{"formula": "rhenium phosphide (ReP₃)", "sg": "Pnma", "xc": "r2SCAN", "V/N [Å³ per atom]": 15.5}
{"formula": "Ti2SeS3", "sg": "P-3m1", "xc": "r2SCAN+rVV10", "V/N [Å³ per atom]": 20.0}
{"formula": "bismuth iron niobium oxide (Bi₂FeNb₃O₁₂)", "sg": "Pc", "xc": "r2SCAN+U", "V/N [Å³ per atom]": 12.7}
{"formula": "MnSiP₅", "sg": "P1̄", "xc": "r2SCAN", "V/N [Å³ per atom]": 15.3}
{"formula": "Si(SeO₃)₂", "sg": "P4₂/m", "xc": "HSE06+D3", "V/N [Å³ per atom]": 17.3}
{"formula": "MnCoGe2", "sg": "P21", "xc": "r2SCAN", "V/N [Å³ per atom]": 13.0}
{"formula": "ordered Hf₀.₅Zr₀.₅Au₃", "sg": "Pmm2", "xc": "revTPSS", "V/N [Å³ per atom]": 17.7}
{"formula": "Ba5AgP3", "sg": "P63/mcm", "xc": "r2SCAN", "V/N [Å³ per atom]": 33.7}